First-principles data

At the G0W0@ωB97X-D3(BJ)//ωB97X-D3(BJ) level, gaseous SbCl2(OtBu) (name: (tert-butoxo)dichloroantimony) (remark: not checked against measurements) shows a binding energy of occupied level 8 (counted from the highest, with levels of like energy grouped) of 13.3 eV, a binding energy of occupied level 9 (counted from the highest, with levels of like energy grouped) of 13.6 eV, a binding energy of occupied level 10 (counted from the highest, with levels of like energy grouped) of 13.7 eV, a binding energy of occupied level 11 (counted from the highest, with levels of like energy grouped) of 14.3 eV, a binding energy of occupied level 12 (counted from the highest, with levels of like energy grouped) of 15.6 eV and a binding energy of occupied level 13 (counted from the highest, with levels of like energy grouped) of 16.0 eV. At the G0W0@ωB97X-D3(BJ)//ωB97X-D3(BJ) level, gaseous SI2 (name: sulfur diiodide) (remark: not checked against measurements) shows a binding energy of occupied level 8 (counted from the highest, with levels of like energy grouped) of 21.9 eV and a binding energy of occupied level 9 (counted from the highest, with levels of like energy grouped) of 24.4 eV.